Computed values

We ran DFT (r2SCAN) on Pb3GeSe4 (I4/mmm, No. 139) and found that its density is 7.531 g/cm³, its mean distance to the nearest neighbour is 2.964 Å, its lattice constant a is 6.066 Å, its lattice constant c is 12.11 Å and its mean distance from the Ge site to its 6 nearest neighbours is 2.975 Å.
We ran hybrid DFT (HSE06) on HAlTeO5 (C2/c, No. 15) and found that its density is 4.178 g/cm³, its mean distance to the nearest neighbour is 1.602 Å, its lattice constant a is 7.582 Å, its lattice constant b is 7.728 Å, its lattice constant c is 7.346 Å and its β of the conventional cell is 119.5 °.